Relaxed structures from a DFT study of Be on Ga's site at the Sb core of the 90° Shockley partial in GaSb (F-43m)

They can include metastable forms and reference structures, such as a clean host or a free molecule. Learned potentials proposed many of the starting structures, and made any amorphous part.

The defect in the dipole's cell (BeGa287Sb288, charge -1), relaxed in r2SCAN:
576
Lattice="21.2393 -21.3152 0.0118 23.7565 21.3152 -0.032 0 0 17.3492" pbc="T T T"
Sb 22.112 -18.207 0.014
Ga 24.588 -17.311 0.011
Sb 24.484 -14.654 0.008
Sb 16.962 -14.65 0.02
Ga 19.467 -13.758 0.014
Ga 26.951 -13.721 0.002
Sb 11.888 -11.123 0.029
Sb 19.439 -11.094 0.01
Sb 26.918 -11.078 -0.001
Ga 21.947 -10.21 0.006
Sb 29.427 -7.563 -0.005
Sb 21.983 -7.548 0.007
Ga 24.49 -6.656 0.003
Ga 31.917 -6.697 0.016
Ga 9.307 -6.625 0.018
Ga 16.981 -6.65 0.001
Sb 9.213 -3.96 0.018
Sb 24.612 -3.995 0.003
Sb 31.969 -4.048 0.015
Ga 4.146 -3.103 0.018
Ga 19.655 -3.109 0.001
Ga 27.123 -3.094 -0.005
Sb 20.012 -0.461 0.001
Ga 1.223 0.45 0.036
Sb 22.856 3.105 -0.003
Sb 15.516 3.234 -0.002
Ga 25.382 4.011 -0.003
Ga 40.784 3.998 -0.003
Ga 17.994 4.055 0
Sb 33.115 6.591 0.03
Sb 18.065 6.688 0.004
Sb 25.503 6.668 -0.002
Ga 28.028 7.545 0.004
Ga 35.662 7.487 0.045
Ga 20.55 7.566 -0.003
Sb 20.574 10.212 0.001
Sb 28.066 10.21 -0.001
Ga 15.607 11.049 0.024
Ga 23.061 11.111 -0.007
Ga 30.586 11.093 0.015
Sb 23.021 13.767 -0.01
Sb 30.557 13.764 -0.004
Ga 18.053 14.577 -0.016
Ga 25.514 14.658 -0.012
Sb 25.406 17.315 -0.019
Ga 20.394 18.198 -0.015
Sb 3.767 -0.448 0.099
Ga 8.598 0.427 0.077
Sb 38.275 3.107 0.144
Ga 33.116 3.892 0.124
Sb 15.581 13.685 0.067
Ga 34.467 -3.248 0.188
Ga 14.948 0.674 0.341
Sb 34.986 -0.673 0.702
Ga 12.658 0.66 1.338
Sb 37.626 -0.656 1.919
Sb 13.228 -3.863 2.002
Sb 11.877 3.152 2.022
Sb 30.625 -11.099 2.143
Ga 13.175 -6.553 2.094
Ga 15.857 -3.047 2.142
Sb 31.132 -0.483 2.124
Ga 26.282 0.462 2.093
Ga 42.502 0.482 2.14
Ga 7.027 4.052 2.121
Ga 14.286 4.147 2.132
Ga 9.414 7.589 2.095
Sb 21.646 17.296 2.149
Ga 24.116 18.198 2.147
Sb 18.371 -18.185 2.179
Ga 20.861 -17.296 2.182
Sb 20.746 -14.643 2.177
Sb 28.187 -14.624 2.152
Ga 15.601 -13.831 2.18
Ga 23.238 -13.758 2.173
Sb 15.643 -11.133 2.172
Sb 23.199 -11.102 2.17
Ga 33.124 -10.286 2.158
Ga 10.632 -10.172 2.194
Ga 18.162 -10.222 2.18
Ga 25.688 -10.203 2.171
Sb 33.113 -7.66 2.164
Sb 25.717 -7.55 2.169
Sb 10.637 -7.472 2.18
Sb 18.208 -7.544 2.187
Ga 20.735 -6.663 2.178
Ga 28.211 -6.668 2.161
Sb 5.455 -3.969 2.195
Sb 20.864 -3.998 2.183
Sb 28.31 -4.01 2.162
Ga 38.001 -3.265 2.166
Ga 23.392 -3.094 2.168
Ga 30.806 -3.14 2.187
Ga 7.963 -3.023 2.231
Sb 16.413 -0.431 2.243
Sb 23.73 -0.444 2.151
Ga 18.904 0.446 2.202
Ga 5.081 0.456 2.25
Sb 4.591 3.099 2.169
Sb 19.148 3.102 2.172
Sb 26.642 3.108 2.152
Be 36.957 3.867 2.171
Ga 21.645 4.001 2.169
Ga 29.217 3.964 2.16
Sb 36.89 6.404 2.156
Sb 29.303 6.64 2.162
Sb 21.764 6.657 2.166
Sb 14.351 6.757 2.168
Ga 31.855 7.495 2.206
Ga 16.845 7.562 2.174
Ga 24.263 7.562 2.166
Sb 16.853 10.195 2.188
Sb 24.305 10.222 2.165
Sb 31.874 10.193 2.179
Ga 19.329 11.09 2.17
Ga 26.811 11.115 2.165
Sb 19.289 13.736 2.169
Sb 26.787 13.778 2.16
Ga 21.761 14.643 2.16
Ga 29.297 14.681 2.167
Sb 23.765 20.855 2.159
Ga 35.586 -6.81 2.276
Sb 34.441 3.041 2.298
Sb 35.558 -4.181 2.375
Sb 7.673 -0.36 2.415
Ga 33.572 0.517 2.607
Sb 12.669 -0.381 3.87
Ga 12.08 -2.977 4.225
Sb 41.205 -0.452 4.24
Ga 29.88 0.455 4.235
Ga 38.633 0.515 4.189
Sb 38.239 3.148 4.18
Ga 10.671 4.106 4.221
Sb 10.654 6.735 4.249
Sb 22.121 -18.203 4.347
Sb 16.959 -14.664 4.333
Sb 24.478 -14.657 4.342
Ga 19.466 -13.77 4.341
Ga 26.955 -13.768 4.336
Sb 11.888 -11.134 4.347
Sb 19.442 -11.107 4.34
Sb 26.905 -11.122 4.334
Ga 29.386 -10.251 4.318
Ga 14.391 -10.168 4.324
Ga 21.949 -10.22 4.339
Sb 21.988 -7.559 4.338
Sb 29.382 -7.618 4.329
Sb 14.41 -7.472 4.302
Ga 31.881 -6.844 4.332
Ga 24.489 -6.657 4.335
Sb 31.885 -4.227 4.329
Sb 24.611 -4.001 4.331
Ga 19.62 -3.086 4.348
Ga 27.116 -3.104 4.326
Sb 27.391 -0.451 4.301
Ga 1.243 0.459 4.327
Sb 15.435 3.099 4.276
Sb 22.871 3.106 4.333
Sb 8.204 3.226 4.323
Ga 17.922 3.984 4.334
Ga 25.399 4.006 4.323
Ga 40.778 3.984 4.299
Sb 18.035 6.638 4.34
Sb 25.518 6.671 4.327
Ga 20.524 7.533 4.333
Ga 35.663 7.472 4.285
Ga 13.126 7.6 4.335
Ga 28.045 7.559 4.325
Sb 13.117 10.223 4.34
Sb 20.56 10.185 4.333
Sb 28.092 10.233 4.327
Ga 23.046 11.095 4.333
Ga 30.617 11.14 4.335
Sb 23.009 13.751 4.329
Sb 30.623 13.83 4.328
Ga 18.052 14.6 4.347
Ga 25.501 14.643 4.326
Sb 25.383 17.298 4.318
Ga 20.402 18.215 4.312
Ga 24.597 -17.307 4.35
Ga 16.955 -6.612 4.352
Ga 9.392 -6.504 4.357
Sb 39.214 -4.069 4.359
Sb 17.046 -3.938 4.362
Sb 9.413 -3.792 4.359
Ga 4.113 -3.117 4.351
Sb 3.753 -0.458 4.351
Sb 19.991 -0.44 4.423
Ga 15.153 0.427 4.391
Ga 22.541 0.455 4.359
Sb 30.457 3.066 4.351
Ga 33.095 3.882 4.42
Sb 33.109 6.583 4.402
Ga 15.618 11.035 4.366
Sb 15.602 13.661 4.406
Ga 34.291 -3.272 4.538
Ga 8.788 0.658 4.689
Sb 33.806 -0.677 5.054
Ga 11.071 0.649 5.693
Sb 31.157 -0.664 6.257
Sb 37.671 -0.485 6.421
Ga 42.481 0.46 6.412
Sb 11.817 3.139 6.37
Ga 9.426 7.574 6.439
Sb 18.339 -18.203 6.497
Ga 20.839 -17.312 6.511
Sb 20.733 -14.654 6.514
Sb 28.186 -14.614 6.52
Ga 15.699 -13.753 6.501
Ga 23.229 -13.772 6.513
Sb 15.673 -11.079 6.491
Sb 23.187 -11.114 6.511
Sb 30.63 -11.104 6.485
Ga 10.633 -10.183 6.513
Ga 18.192 -10.201 6.506
Ga 25.676 -10.221 6.501
Ga 33.116 -10.248 6.52
Sb 25.697 -7.571 6.505
Sb 33.11 -7.622 6.529
Sb 10.637 -7.483 6.52
Sb 18.229 -7.537 6.502
Ga 20.753 -6.659 6.505
Ga 28.19 -6.708 6.5
Ga 13.17 -6.558 6.491
Sb 28.256 -4.064 6.502
Sb 5.428 -4.005 6.509
Sb 20.88 -4 6.501
Sb 13.217 -3.865 6.481
Ga 30.746 -3.265 6.477
Ga 37.962 -3.15 6.503
Ga 7.923 -3.052 6.506
Ga 23.407 -3.099 6.501
Sb 23.757 -0.451 6.515
Ga 26.265 0.48 6.491
Sb 4.592 3.113 6.509
Sb 19.125 3.092 6.507
Sb 26.627 3.123 6.501
Ga 14.302 4.003 6.461
Ga 21.637 3.988 6.498
Ga 29.183 4.003 6.488
Ga 37.07 3.97 6.466
Ga 7.038 4.065 6.52
Sb 21.758 6.649 6.501
Sb 36.949 6.644 6.49
Sb 14.328 6.653 6.482
Sb 29.288 6.667 6.503
Ga 16.815 7.525 6.51
Ga 24.262 7.547 6.496
Ga 31.831 7.536 6.531
Sb 16.841 10.167 6.532
Sb 24.301 10.207 6.498
Sb 31.865 10.219 6.513
Ga 19.324 11.06 6.503
Ga 26.809 11.095 6.496
Sb 19.297 13.706 6.5
Sb 26.776 13.757 6.492
Ga 21.76 14.648 6.495
Ga 29.282 14.651 6.49
Sb 21.651 17.306 6.484
Ga 24.123 18.209 6.486
Sb 23.792 20.87 6.462
Ga 35.596 -6.792 6.578
Sb 35.568 -4.162 6.645
Ga 15.81 -3.007 6.554
Sb 7.334 -0.436 6.612
Ga 4.853 0.45 6.557
Ga 18.676 0.45 6.582
Sb 34.532 3.071 6.624
Sb 16.072 -0.347 6.738
Ga 35.241 0.499 6.941
Sb 11.07 -0.414 8.202
Ga 30.144 0.453 8.542
Sb 14.445 -7.52 8.639
Sb 39.204 -4.093 8.65
Ga 11.711 -3.007 8.551
Sb 27.556 -0.454 8.595
Sb 41.384 -0.464 8.624
Ga 38.901 0.442 8.551
Sb 30.482 3.094 8.635
Ga 10.683 4.085 8.557
Sb 10.646 6.713 8.606
Ga 13.13 7.556 8.647
Sb 22.109 -18.207 8.682
Ga 24.586 -17.312 8.683
Sb 24.484 -14.654 8.681
Sb 16.97 -14.641 8.681
Ga 19.478 -13.754 8.686
Ga 26.951 -13.721 8.676
Sb 11.884 -11.104 8.694
Sb 19.442 -11.09 8.683
Sb 26.918 -11.078 8.673
Ga 14.407 -10.199 8.665
Ga 21.95 -10.208 8.68
Ga 29.41 -10.209 8.653
Sb 29.427 -7.563 8.669
Sb 21.984 -7.547 8.681
Ga 24.491 -6.656 8.677
Ga 31.918 -6.698 8.69
Ga 9.308 -6.627 8.689
Ga 16.983 -6.648 8.674
Sb 9.213 -3.961 8.692
Sb 17.105 -3.986 8.669
Sb 24.612 -3.994 8.676
Sb 31.968 -4.048 8.689
Ga 4.146 -3.103 8.692
Ga 19.656 -3.108 8.674
Ga 27.123 -3.095 8.668
Sb 20.012 -0.46 8.675
Ga 1.223 0.45 8.707
Ga 22.526 0.457 8.658
Sb 8.265 3.106 8.658
Sb 22.858 3.105 8.671
Sb 38.345 3.066 8.661
Sb 15.516 3.234 8.673
Ga 33.089 3.907 8.736
Ga 25.385 4.011 8.669
Ga 40.842 4.013 8.66
Ga 17.995 4.055 8.675
Sb 33.103 6.601 8.696
Sb 18.066 6.688 8.679
Sb 25.503 6.668 8.672
Ga 28.029 7.545 8.675
Ga 35.638 7.513 8.66
Ga 20.55 7.566 8.672
Sb 13.123 10.184 8.656
Sb 20.574 10.213 8.676
Sb 28.066 10.21 8.673
Ga 15.607 11.05 8.699
Ga 23.061 11.111 8.667
Ga 30.587 11.093 8.685
Sb 15.581 13.687 8.74
Sb 23.022 13.766 8.663
Sb 30.557 13.764 8.67
Ga 18.052 14.582 8.658
Ga 25.515 14.657 8.662
Sb 25.407 17.314 8.654
Ga 20.4 18.188 8.657
Sb 3.767 -0.448 8.773
Ga 8.598 0.427 8.752
Ga 34.468 -3.254 8.862
Ga 14.948 0.674 9.015
Sb 34.988 -0.676 9.367
Ga 12.658 0.66 10.013
Sb 37.624 -0.65 10.594
Sb 13.228 -3.863 10.677
Sb 11.877 3.152 10.696
Sb 28.186 -14.624 10.827
Ga 23.241 -13.758 10.848
Sb 15.651 -11.11 10.846
Sb 23.199 -11.102 10.845
Sb 30.625 -11.099 10.818
Ga 33.124 -10.285 10.833
Ga 25.688 -10.204 10.845
Sb 33.113 -7.659 10.839
Sb 25.715 -7.552 10.844
Ga 28.209 -6.672 10.835
Ga 13.176 -6.552 10.769
Sb 28.305 -4.015 10.837
Ga 38.004 -3.264 10.842
Ga 23.393 -3.093 10.842
Ga 15.858 -3.047 10.816
Sb 31.108 -0.495 10.796
Sb 23.731 -0.443 10.825
Ga 26.283 0.462 10.767
Ga 42.508 0.474 10.814
Sb 4.588 3.099 10.843
Sb 19.15 3.102 10.846
Sb 26.642 3.108 10.827
Ga 36.945 3.855 10.841
Ga 21.648 4.001 10.844
Ga 29.216 3.966 10.835
Ga 7.024 4.052 10.795
Ga 14.287 4.147 10.807
Sb 29.301 6.641 10.837
Sb 36.886 6.565 10.831
Sb 21.765 6.657 10.841
Sb 14.351 6.757 10.842
Ga 9.414 7.589 10.77
Ga 16.845 7.563 10.848
Ga 24.264 7.562 10.841
Sb 24.305 10.222 10.84
Ga 19.329 11.092 10.845
Ga 26.813 11.114 10.839
Sb 19.288 13.739 10.843
Sb 26.788 13.778 10.835
Ga 21.763 14.639 10.834
Ga 29.298 14.68 10.842
Sb 21.65 17.291 10.824
Ga 24.119 18.196 10.822
Sb 23.771 20.854 10.833
Sb 18.383 -18.191 10.853
Ga 20.873 -17.296 10.856
Sb 20.748 -14.642 10.851
Ga 15.659 -13.801 10.854
Ga 10.629 -10.17 10.868
Ga 18.174 -10.211 10.855
Sb 10.637 -7.47 10.855
Sb 18.211 -7.537 10.861
Ga 20.739 -6.659 10.852
Sb 5.455 -3.97 10.87
Sb 20.866 -3.995 10.858
Ga 30.799 -3.152 10.861
Ga 7.964 -3.025 10.905
Sb 16.413 -0.431 10.917
Ga 18.905 0.446 10.877
Ga 5.08 0.455 10.925
Ga 31.85 7.499 10.881
Sb 16.853 10.195 10.862
Sb 31.872 10.196 10.854
Ga 35.587 -6.81 10.95
Sb 34.293 3.012 10.968
Sb 35.561 -4.18 11.05
Sb 7.673 -0.361 11.089
Ga 33.555 0.447 11.288
Sb 12.669 -0.382 12.545
Ga 12.08 -2.978 12.9
Sb 41.225 -0.461 12.92
Ga 29.877 0.451 12.918
Ga 38.651 0.458 12.881
Ga 10.67 4.106 12.895
Sb 10.654 6.735 12.923
Sb 22.119 -18.203 13.028
Ga 24.596 -17.307 13.027
Sb 16.967 -14.654 13.021
Sb 24.477 -14.658 13.018
Ga 19.477 -13.766 13.019
Ga 26.955 -13.769 13.011
Sb 11.885 -11.115 13.031
Sb 19.445 -11.103 13.017
Sb 26.905 -11.123 13.01
Ga 29.386 -10.252 12.993
Ga 14.396 -10.165 13.007
Ga 21.952 -10.218 13.014
Sb 21.988 -7.558 13.013
Sb 29.381 -7.62 13.004
Sb 14.411 -7.469 12.978
Ga 31.881 -6.846 13.008
Ga 24.49 -6.657 13.01
Ga 16.957 -6.61 13.028
Ga 9.392 -6.506 13.035
Sb 31.883 -4.229 13.005
Sb 39.214 -4.064 13.039
Sb 24.61 -4.001 13.006
Sb 17.047 -3.937 13.037
Sb 9.414 -3.793 13.034
Ga 4.113 -3.117 13.026
Ga 19.621 -3.086 13.023
Ga 27.115 -3.105 13.002
Sb 3.753 -0.458 13.027
Sb 27.388 -0.451 12.978
Ga 1.243 0.459 13.005
Ga 22.542 0.455 13.034
Sb 15.436 3.099 12.95
Sb 22.873 3.106 13.009
Sb 30.444 3.065 13.034
Sb 38.315 3.099 13.011
Sb 8.203 3.226 12.997
Ga 17.922 3.984 13.008
Ga 25.402 4.006 13.001
Ga 40.839 4 12.985
Sb 18.035 6.639 13.015
Sb 25.519 6.671 13.003
Ga 20.524 7.533 13.007
Ga 35.64 7.497 13.02
Ga 13.126 7.601 13.009
Ga 28.046 7.559 13.003
Sb 13.117 10.224 13.014
Sb 20.56 10.186 13.007
Sb 28.092 10.233 13.003
Ga 15.618 11.035 13.04
Ga 23.046 11.095 13.009
Ga 30.618 11.139 13.015
Sb 23.009 13.751 13.005
Sb 30.623 13.829 13.004
Ga 18.052 14.604 13.022
Ga 25.501 14.642 13.001
Sb 25.383 17.298 12.994
Ga 20.408 18.205 12.988
Sb 19.992 -0.439 13.097
Ga 15.153 0.427 13.065
Sb 33.098 6.589 13.084
Sb 15.602 13.662 13.082
Ga 34.292 -3.281 13.217
Ga 33.072 3.892 13.154
Ga 8.787 0.658 13.364
Sb 33.808 -0.688 13.745
Ga 11.071 0.649 14.367
Sb 31.155 -0.665 14.94
Sb 11.817 3.139 15.043
Sb 37.677 -0.485 15.123
Ga 42.481 0.46 15.102
Ga 14.302 4.003 15.135
Ga 9.426 7.574 15.113
Sb 23.792 20.87 15.14
Sb 18.34 -18.203 15.202
Ga 20.839 -17.312 15.196
Sb 20.733 -14.654 15.194
Sb 28.186 -14.614 15.195
Ga 15.7 -13.753 15.194
Ga 23.229 -13.772 15.19
Sb 15.673 -11.079 15.172
Sb 23.186 -11.114 15.187
Sb 30.63 -11.104 15.16
Ga 10.633 -10.184 15.208
Ga 18.192 -10.201 15.184
Ga 25.676 -10.221 15.176
Ga 33.116 -10.248 15.195
Sb 25.696 -7.571 15.181
Sb 33.11 -7.622 15.204
Sb 10.637 -7.483 15.2
Sb 18.229 -7.538 15.178
Ga 20.753 -6.659 15.181
Ga 28.189 -6.709 15.175
Ga 13.171 -6.558 15.169
Sb 28.255 -4.065 15.178
Sb 5.428 -4.005 15.184
Sb 20.88 -4.001 15.176
Sb 13.217 -3.865 15.157
Ga 30.745 -3.266 15.154
Ga 37.964 -3.15 15.19
Ga 7.923 -3.052 15.182
Ga 23.407 -3.099 15.177
Ga 15.81 -3.007 15.23
Sb 23.756 -0.451 15.191
Ga 4.853 0.45 15.233
Ga 26.265 0.48 15.17
Sb 4.592 3.113 15.185
Sb 19.125 3.092 15.181
Sb 26.627 3.122 15.181
Ga 21.637 3.988 15.172
Ga 29.185 4.003 15.181
Ga 7.038 4.065 15.194
Sb 21.758 6.649 15.176
Sb 36.949 6.644 15.19
Sb 14.328 6.653 15.157
Sb 29.289 6.667 15.183
Ga 16.815 7.525 15.184
Ga 24.262 7.547 15.172
Ga 31.832 7.534 15.228
Sb 16.841 10.167 15.206
Sb 24.301 10.207 15.173
Sb 31.865 10.218 15.193
Ga 19.325 11.06 15.176
Ga 26.809 11.095 15.172
Sb 19.297 13.705 15.173
Sb 26.776 13.757 15.167
Ga 21.76 14.648 15.172
Ga 29.282 14.651 15.166
Sb 21.651 17.307 15.166
Ga 24.124 18.209 15.162
Ga 35.597 -6.794 15.255
Sb 35.57 -4.163 15.324
Sb 7.334 -0.436 15.287
Ga 18.676 0.45 15.256
Sb 34.532 3.072 15.327
Ga 37.073 3.972 15.259
Sb 16.072 -0.347 15.413
Ga 35.245 0.499 15.627
Sb 11.07 -0.413 16.876
Ga 11.711 -3.006 17.226
Ga 30.145 0.457 17.227
Ga 38.886 0.505 17.246
Ga 10.684 4.085 17.232
Ga 14.404 -10.203 17.348
Ga 29.41 -10.208 17.328
Sb 14.445 -7.523 17.315
Sb 39.205 -4.101 17.329
Sb 17.105 -3.988 17.344
Sb 27.558 -0.454 17.272
Sb 41.362 -0.453 17.305
Ga 22.525 0.457 17.333
Sb 8.266 3.106 17.332
Sb 30.498 3.095 17.319
Sb 10.646 6.713 17.281
Ga 13.13 7.556 17.322
Sb 13.123 10.183 17.331
